Calculated properties

When Zr4AsC2S [P-6m2] is calculated with PBEsol, the lowest zone-center optical phonon frequency (negative if imaginary) is 106.7 cm^-1, the phonon-limited basal-plane resistivity at room temperature is 25.06 μΩ·cm, the phonon-induced electrical resistivity in the c direction at room temperature is 52.01 μΩ·cm, the e-ph coupling constant is 0.338 and the electron MFP at room temperature is 7.032 nm.